lead cadmium tin telluride Pb2CdSnTe4 in R3m, no. 160
functional: SevenNet-l3i5 (machine-learned potential)
remark: without LO-TO splitting
highest zone-center phonon frequency: 120 cm-1

hcp Fe in P6_3/mmc, no. 194
functional: DFT-PBEsol
remark: without LO-TO splitting
highest zone-center phonon frequency: 341 cm-1